{"compound": "TiN(001)/a-HfO2/TiN(001) stack with 5.2 extra O atoms per nm²", "system": "O atom (bonded to 1 Si at 1.66 Å and 2 Hf at 2.09 to 2.17 Å; bonded to the added Si; 3.9 Å into the amorphous HfO2 from the electrode's outer plane) at Si on Hf's site (3.1 Å into the amorphous HfO2 from the electrode's outer plane) in a stack", "method": "r2SCAN", "remark": "one small model of the interface; the stack has a lower, rebuilt form", "ground-state atoms-in-molecules (AIM) charge on O [e]": -1.50, "screening charge (electrons gained) on the core-hole atom in bands within roughly 1 eV of EF": 0.00}
{"compound": "single Cu adatom on 1 ML pseudomorphic Ru/Ir(111)", "method": "r²SCAN+rVV10", "remark": "not checked against measurements; the program warned about an electronic state; the added element's arrangement is assumed", "hopping barrier along the easiest diffusion direction [eV]": 0.143}
{"compound": "the reaction MoO2F* → MoO2* + F* on Mo(110)", "method": "r²SCAN+rVV10//rev-vdW-DF2", "remark": "the same calculation in rev-vdW-DF2 missed its lab check", "forward activation barrier from the adsorbed reactant [eV]": 0.64}
{"compound": "HfO2", "space_group": "Pca21", "system": "Ta on Hf's site, net spin 1 μB at charge -4 and 0 μB at charge -5", "method": "HSE06", "remark": "an unsure charge correction; such values missed their lab check", "energy released on relaxing charge state -4 from the equilibrium geometry of charge state -5 to its own [eV]": 0.77, "Huang–Rhys S of the final charge state -4 after a vertical transition at the geometry of charge state -5": 23, "1D effective phonon energy ħΩ, charge -4, -4/-5 CCD [meV]": 24, "energy released on relaxing charge state -5 from the equilibrium geometry of charge state -4 to its own [eV]": 0.73, "Huang–Rhys S of the final charge state -5 after a vertical transition at the geometry of charge state -4": 21, "1D effective phonon energy ħΩ, charge -5, -4/-5 CCD [meV]": 25}
{"compound": "Si(100)-(2×1):H with one H per dimer atom", "system": "reaction Si-H* + RuO4 → Si-(RuO4·H)*, in-plane cell area 1.18 nm²", "method": "HSE06-D3(BJ)//r²SCAN+rVV10", "remark": "not checked against measurements", "ΔEr for forming the adsorbed products from the non-interacting reactants, with the surface annealed [eV]": -3.76}
{"compound": "gaseous 2,2,6,6-tetramethyl-3,5-heptanedione (enol) (Hthd)", "system": "O atom (bonded to H and C; donating an H bond to O), single molecule in vacuum", "method": "HSE06 ΔSCF on r²SCAN+rVV10 geometries", "O 1s CEBE (vs. vacuum, calibrated to one measured line) [eV]": 538.28, "O 1s chemical shift referenced to the oxygen atom bonded to 2 H in the free H2O molecule [eV]": -1.62}
{"compound": "monoclinic ZrO2", "space_group": "P21/c", "system": "As on Zr's site, charge -1, no free-carrier scattering, 1e20 defects/cm³, 300 K, relaxation-time approximation", "method": "HSE06 (partly with r²SCAN force constants) + T-matrix and Boltzmann transport", "remark": "the same calculation in r2SCAN missed its lab check on dopants that give free carriers; the defect's scattering is probably a little low; the host's anharmonic force constants fit less well than usual", "cut-off frequency below which phonon modes account for 50% of the lattice heat conduction [THz]": 2.7, "phonon mean free path at 50% cumulative thermal conductivity [nm]": 30}
{"compound": "AuCu3-type In3Sc", "space_group": "#221", "system": "at the r2SCAN equilibrium geometry", "method": "LAK + Boltzmann transport with a constant mean free path", "remark": "not checked against measurements", "transverse orbital magnetoresistance Δρ/ρ at Bλ = 100 T nm (averaged over three axes) [%]": 1.7, "transverse orbital magnetoresistance Δρ/ρ at Bλ = 1000 T nm (averaged over three axes) [%]": 38, "longitudinal Lorentz-force magnetoresistance Δρ/ρ0 (three-axis mean, B × mean free path = 100 T nm) [%]": 1.2, "longitudinal Lorentz-force magnetoresistance Δρ/ρ0 (three-axis mean, B × mean free path = 1000 T nm) [%]": 18}
{"compound": "one added water molecule (whole or as two hydroxyls) in amorphous In-Ga-Zn oxide (In:Ga:Zn = 1:1:4)", "system": "at a site beside a void where it rests at charge 0 as two hydroxyls, with O bonded to Zn at 2.11 Å, In at 2.26 Å, and O bonded to Zn at 1.97 Å, Zn at 2.08 Å, Zn at 2.18 Å, Fermi level at the conduction band minimum, against water vapour", "method": "DD-PBE0", "remark": "a learned potential made the glass; not checked against measurements, and a related check on crystals missed; without dispersion; one site in one model; includes a lasting rearrangement of the glass", "defect formation energy, q = 0 [eV]": -0.93}
{"compound": "gaseous YMe2(OH)", "system": "name: hydroxodimethylyttrium", "method": "ωB97M-V without VV10//ωB97X-D3(BJ)", "remark": "not checked against measurements", "average static electronic dipole polarizability [Å3]": 10.8}
{"compound": "amorphous InGaZnO4 (cooled at 270 K/ps)", "system": "In atom (bonded to 6 O; 3.49 Å from the defect) at an O vacancy holding one H (charge +1; as H on metal; the missing O was bonded to 2 In and 1 Ga; nearest metals Ga at 1.9 Å, In at 2.1 Å, In at 2.5 Å, Ga at 3.5 Å and In at 3.5 Å)", "method": "r2SCAN", "remark": "not checked against measurements; a learned potential made the glass; without the cell's charged background, about 0.2 eV higher per unit of positive charge; with the core hole its sign may differ", "initial-state In 1s core-level binding energy shift relative to the In average in the defect-free film [eV]": -0.24, "In 1s binding energy shift in the initial-state approximation, relative to the same atom without the defect [eV]": 0.01}
{"compound": "rutile magnesium fluoride", "space_group": "#136", "system": "phosphorus substitutional on magnesium (P_Mg)", "method": "r2SCAN", "shortest P–F bond length, q = -1 [angstrom]": 2.07, "off-center distance of the P dopant, charge state -1 [angstrom]": 0.03, "shortest P–F bond length, q = -2 [angstrom]": 1.69, "off-center distance of the P dopant, charge state -2 [angstrom]": 1.26, "shortest P–F bond length, q = -3 [angstrom]": 1.82, "off-center distance of the P dopant, charge state -3 [angstrom]": 1.37}
{"compound": "Si–O bond cleavage by aqueous F⁻ in the low-k organosilicate cluster model Si(CH3)2(OH)-OSiH3", "system": "microsolvated by 3 extra waters, 1 mol/L etchant, associative route", "method": "ωB97M-V/SMD//B3LYP-D4", "remark": "this method missed its lab check", "gas-phase electronic contribution to ΔG‡ at 25 °C [kJ mol⁻¹]": -78.4, "solvation part of ΔG_act (continuum model, T = 25 °C) [kJ mol⁻¹]": 78.2, "ZPE contribution to ΔG‡ at 25 °C [kJ mol⁻¹]": 15.0, "thermal enthalpy term in the activation free energy at 25 °C [kJ mol⁻¹]": -5.5, "-TΔS term in the Gibbs free energy barrier at 25 °C [kJ mol⁻¹]": 68.1}
{"compound": "methylated amorphous SiO2 as a model for SiOCH, with 2.8 Si–CH3 nm⁻² and 1.4 OH nm⁻²", "system": "reaction [C2H3O2]* + Hf(NMe2)4 → NMe2* + [C2H3O2]Hf(NMe2)3 (Hf(NMe2)4 = tetrakis(dimethylamido)hafnium) at a full inhibitor layer of acetic acid (bound by AcOH + OH* → C2H3O2* + H2O; 0.7 per nm²), cell footprint 1.45 nm², gas pressure set to 10 Pa", "method": "transition-state theory on ωB97M-V//r²SCAN+rVV10", "remark": "not checked against measurements; a higher saddle may lie on the way; an unconfirmed saddle; one patch of a glass that a learned potential made; the slab may have a lower form; with estimated vibrations", "log10 of the surface reaction rate constant relative to the adsorbed state, k in s⁻¹, T = 250 °C": 0.3}
{"compound": "(010) surface of β-Ga2O3, hydroxylated with 5.8 terminal and 5.8 bridging OH groups per nm², following adsorption of 1.5 HF per nm²", "system": "1.37 nm² slab cell", "method": "r²SCAN+rVV10", "initial mean Bader charge of surface O later bonded to 1 added H [e]": -1.26, "final-state mean Bader charge of surface oxygen bonded to 1 added H [e]": -1.21}
{"compound": "gaseous Mo(CO)4(N2)", "system": "name: tetracarbonyl(dinitrogen)molybdenum", "method": "binary-encounter-Bethe (BEB) theory on Hartree-Fock orbitals with an ωB97M-V threshold", "remark": "not checked against measurements; its ionization threshold is unsure; Hartree-Fock's electronic state may differ from DFT's", "total electron-impact ionization cross section at 8 eV [Å²]": 0.00768, "total electron-impact ionization cross section at 10 eV [Å²]": 0.928, "total electron-impact ionization cross section at 12 eV [Å²]": 1.92, "total electron-impact ionization cross section at 15 eV [Å²]": 3.14, "total electron-impact ionization cross section at 20 eV [Å²]": 5.67, "total electron-impact ionization cross section at 30 eV [Å²]": 11.2}
{"compound": "electron-impact fragmentation of ReH3 gas into the cation ReH2⁺ and the atomic anion H⁻", "method": "CCSD(T)//ωB97X-D3(BJ)", "remark": "not checked against measurements; a ground state's spin is unsure", "thermochemical onset at 0 K [eV]": 9.42}
{"compound": "second transition state in the aqueous cleavage of the Si-O bond of SiF2-O in the ring SiF2O(SiH2O)4 (a cluster model of SiO2) by HF with H3O⁺", "system": "3 further explicit waters, etchant at 1 mol/L, its parts already together, associative path; at this point: H transfer", "method": "B3LYP-D4/C-PCM", "r(Si–O_leaving) [angstrom]": 1.838, "magnitude of the imaginary vibrational frequency [cm^-1]": 384}
{"compound": "beta-silicon nitride", "system": "silicon self-interstitial (Si_i), charge -1, spin 1/2, about Cs symmetry, nucleus: Si with 1 N at 2.08 Å and 1 Si at 2.28 Å, part of the defect and with the most spin", "method": "HSE06", "remark": "the isotropic part lacks core polarization", "weakest principal silicon-29 hyperfine coupling [MHz]": 93.4, "median-magnitude eigenvalue of A(²⁹Si) [MHz]": 101, "²⁹Si principal hyperfine coupling constant of largest magnitude [MHz]": -147}
{"compound": "Al7InN8", "space_group": "#8", "system": "phosphorus substitutional on nitrogen (P_N), ordered alloy, Wyckoff position 2a, coordinated by 4 Al at an average distance of 1.94 Å", "method": "DD-RSH-CAM", "zero-phonon energy for electron capture at a centre of charge +1 [eV]": 3.93, "relaxation energy for electron capture in charge state +1 [eV]": 0.86, "mean energy of the phonons coupled to electron capture by a center of charge +1 [meV]": 61, "lower bound on the HR factor for electron capture at charge +1": 14.1, "classical nonradiative multiphonon (NMP) barrier for electron capture in charge state +1 [eV]": 2.74, "vertical emission energy for radiative electron capture by the +1 state [eV]": 3.07}
{"compound": "Al", "space_group": "Fm-3m", "system": "Co on Al's site", "method": "PBEsol", "remark": "this method missed its lab check", "formation energy change ΔE_form for a -1.5% hydrostatic change in cell volume [meV]": -101, "formation energy change ΔE_form for a +1.5% hydrostatic change in cell volume [meV]": 100, "E_f(ε) − E_f(0) for biaxial strain ε = -2% in the (111) plane [meV]": -133, "E_f(ε) − E_f(0) for biaxial strain ε = +2% in the (111) plane [meV]": 147, "formation energy relative to the unstrained crystal at -1% strain under [100] uniaxial stress [meV]": -15, "formation energy relative to the unstrained crystal at +1% strain under [100] uniaxial stress [meV]": 26}
{"compound": "a-SiCN:H (39 at.% H, Si36N22C28H54)", "system": "reaction Si-N + HCl → Si-Cl + H-N of one molecule with one Si-N bond, at one 1.77 Å bond picked for a low transition state, with the attacked Si bonded to 1 H, 1 N and 2 C, and the leaving N to 1 H and 2 Si at angles of 114° and 121° to the bond", "method": "r²SCAN+rVV10", "remark": "this method missed its lab check on reaction energies; the glass is a bond-switching model", "energy of reaction from the separated gas molecule and glass, negative when energetically favored [eV]": -1.66}
{"compound": "C2H4 adsorbed on the Co/Si-terminated CoSi(100) surface", "method": "rev-vdW-DF2", "remark": "this method missed its lab check", "adsorption energy, with more negative values meaning stronger binding [eV]": -1.32, "reaction energy of formation from gaseous CH4 and gaseous H2 [eV]": 1.03}
{"compound": "shorted FeCAP made of (001)-oriented Pca21 Hf0.5Zr0.5O2 and Mo(110) electrodes", "system": "8 cation planes thick, ordered alloy, bcc Mo strained to fit the film, abrupt single-domain model, polarization counted from cubic fluorite, with 1/6 O added for each outermost cation at its top interface, polarized away from the top interface, at the interface that the polarization points toward", "method": "r²SCAN+rVV10", "remark": "not checked against measurements", "interfacial Hf–Mo contact density (Hf in the film, Mo in the electrode) [per nm²]": 13.9, "shortest distance from a film hafnium atom to an electrode molybdenum atom [angstrom]": 2.80, "mean contact distance d(Hf_film–Mo_electrode) [angstrom]": 3.26}